Simulation summary

[HSE06//r2SCAN+rVV10] initially bare bixbyite In2O3(111), after replacing 3.4 O per nm² by 2 Br each, removal of one surface atom as InBr3(g), 1.78 nm² cell (remark: not checked against measurements; a rebuilt layer, which a real surface needn't reach; an upper bound): removal energy (at the easiest site found, with any ligands taken from the surface) = 1.35 eV
[HSE06//r2SCAN+rVV10] initially bare α-Al2O3(0001), after adsorbing 7.3 HBr per nm², removal of one surface atom as AlBr3(g), 1.37 nm² cell (remark: not checked against measurements; a rebuilt layer, which a real surface needn't reach; an upper bound): removal energy (at the easiest site found, with any ligands taken from the surface) = 0.32 eV
[r2SCAN+rVV10] NiSi(010) (Pnma, b < a and b < c) with 14.2 F atoms per nm² adsorbed on the clean surface, removal of one surface atom as NiF2(g), surface unit cell of 1.13 nm² (remark: not checked against measurements; a rebuilt layer, which a real surface needn't reach; an upper bound; the starting surface has a lower form): removal energy (at the easiest site found, with any ligands taken from the surface) = 5.76 eV
[r2SCAN+rVV10] clean InP(110) surface after uptake of 2.7 H atoms/nm², removal of one surface atom as InH3(g), surface unit cell of 1.47 nm² (remark: not checked against measurements; an upper bound): removal energy (at the easiest site found, with any ligands taken from the surface) = 3.95 eV